Simulation summary

## Al3AuCo (P3m1, No. 156), under uniaxial strain of +2% in the [0001] direction
EAM (force field) results
energy relative to the unstrained cell: 1.558 meV/atom
uniaxial stress, positive in tension: 1.389 GPa